Within r2SCAN+U, Fe2AsO6 (space group Pmn21) is found to have a magnetization M of 0.0 μB/atom.
Within r2SCAN meta-GGA, BaMgZn$_4$P$_4$ (space group P$\bar{3}$m1, No. 164) is found to have a crystal density of 4.64 g/cc, a formation energy with respect to competing phases of 35 meV atom⁻¹ and a cohesion energy of 2.95 eV per atom.